formula & symmetry & system & method & remark & result \\
\hline
Li grain-boundary diffusion in fcc Rh along the Σ5 (210)[001] symmetric tilt boundary & - & - & GGA-PBEsol & the same calculation in r2SCAN missed its lab check & Q = E$_{f}$ + E$_{m}$ along [001] (E$_{f}$ = 0 if no defect must form) 1.53 eV; Q = E$_{f}$ + E$_{m}$ along [1$\bar{2}$0] (E$_{f}$ = 0 if no defect must form) 2.01 eV; activation energy in the easiest direction minus the bulk value -2.25 eV; difference between grain-boundary and bulk activation energies plus segregation energy (lowest-barrier direction) -2.59 eV \\
GaN(10-10), with one OH on each top Ga and one H on each top N, after adsorbing 4.1 HF per nm² & - & 0.99 nm² cell & r²SCAN+rVV10 & a rebuilt layer, which a real surface needn't reach & avg. Bader partial charge prior to modification, surface O binding 1 added H -1.26 e; mean net atomic charge (Bader) after modification, surface O with 1 added H neighbors -1.23 e \\
bulk AlAs (F-43m) in which S substitutes for 6.25% of the As (N_S = 1.4×10²¹ cm⁻³) & - & periodically repeated neutral dopants, lattice constants fixed at the undoped r2SCAN values, no SOC & r²SCAN & not checked against measurements & conduction band edge shift ΔE$_{c}$ on doping (lowest split level) -0.171 eV; spectral weight of the lowest level formed by splitting of the conduction band edge E$_{c}$ 31 %; shift of the second-lowest split CBM level upon doping -0.023 eV; spectral weight of the second-lowest level of the split conduction band edge 66 % \\
C-type yttrium oxide & - & Co$_{\mathrm{Y}}$ defect, lowest formation energy configuration for each q & HSE & not checked against measurements & relaxation volume at charge -1, Fermi level at the top of the valence band -5.4 Å³; relaxation volume in charge state -1 with the Fermi level at the conduction band minimum -10.1 Å³ \\
(101) surface of α-cristobalite SiO$_{2}$ with 4.9 Q³ silanols/nm² & - & band of the antisymmetric C-H stretch of CH3 bonded to N (the higher in wavenumber of 2 such; 6 modes per cell) at the reacting site after the step Zr-O-H* + Hf(NMe2)4 → Zr-O-Hf(NMe2)3* + HNMe2 (earlier: ZrCl4 binds at O-H and loses Cl as HCl, then H2O replaces the grafted group's Cl with OH, releasing HCl (three times)), cell covering 1.6 square nanometres & r²SCAN+rVV10 & the product may have lower forms & mean bond distance of the stretching bonds 1.095 angstrom; Cartesian interatomic force constant along the bond 29.2 eV/Å² \\
monoclinic HfO2 & P21/c & Ca on Hf's site next to interstitial F, net spin 1 μB at charge -2 and 0 μB at charge -3, in a metastable form at charge -3 & HSE & one charge is never the lowest (negative U) & configuration coordinate displacement ΔQ for the -2/-3 transition 3.46 amu^½ Å; largest atom displacement on changing charge state, -2/-3 0.39 angstrom \\
BCl$_{3}$ on the bare IrO$_{2}$(110) surface & - & intact molecule, surface coverage 0.83 nm^-2 & rev-vdW-DF2 & the same calculation in r2SCAN+rVV10 missed its lab check; the thin slab distorts; at best metastable, as a reacted form is lower in r2SCAN+rVV10 & adsorption energy (negative if bound) -2.02 eV \\
gas-phase silylation Rh(hfac)(CO)2 + SiH2Cl2 → Rh(SiHCl2)(CO)2 + Hhfac & - & Hhfac: hexafluoroacetylacetone (enol), hfac: hexafluoroacetylacetonate & transition-state theory with Eckart tunneling on ωB97M-V//ωB97X-D3(BJ) & not checked against measurements & log10 of the high-pressure-limit rate constant (cm³ molecule⁻¹ s⁻¹) at 100 °C -27.6; log10 of the high-pressure-limit rate constant (cm³ molecule⁻¹ s⁻¹) at 200 °C -24.9; log10 of the high-pressure-limit rate constant (cm³ molecule⁻¹ s⁻¹) at 300 °C -23.1; log10 of the high-pressure-limit rate constant (cm³ molecule⁻¹ s⁻¹) at 400 °C -21.8 \\
N on O's site near the interface of amorphous HfO2 on amorphous InGaZn4O7 & - & 1.7 Å into the amorphous HfO2 from interface 2, at a site bonded to 3 Hf & HSE & one site in one model & net spin moment, q = +3 0.00 μB; shortest bond length of the N atom, to O, charge state +3 1.400 angstrom; IAO charge of the N atom, charge state +3 -0.18 e \\
W(CO)$_{6}$ on the clean rutile SnO$_{2}$(110) surface & - & intact molecule, surface coverage 0.78 nm^-2 & r²SCAN+rVV10 & - & shortest O_ads–Sn_surf bond distance 2.46 angstrom; largest adsorption-induced change in W-C bond length -0.046 angstrom; largest adsorption-induced change in C-O bond length 0.017 angstrom \\
bare α-Al2O3(0001) & - & ordered monolayer of the carboxylic acid C13H26O2 (R-COOH → RCOO* + H*, R = dodecyl, H* on a surface anion), 2.56 molecules per nm², 1 per cell & rev-vdW-DF2 & - & average number of molecule–surface bonds 2 per molecule; bond length ⟨r(O_mol–Al_surf)⟩ 1.88 angstrom \\
adsorbate-free Mo (110) facet & - & surface Mo atom (bonded to H and 10 Mo, and to Si of the adsorbate; level with the adsorbate-free surface's top heavy atom; one of 2 alike) beside reacted SiH2(NEt2)2 (split into C8H21N2Si (on Mo) and H (on Mo)), adsorbate coverage of 0.65 per nm² & PBEsol ΔSCF on r²SCAN+rVV10 geometries & its lab check passed, but had no case like this; other products may be lower & binding energy of the Mo 3d5/2 photoemission line (zero at the Fermi level, calibrated using one measured line) 227.57 eV; XPS chemical shift of Mo 3d5/2 from the substrate component -0.33 eV \\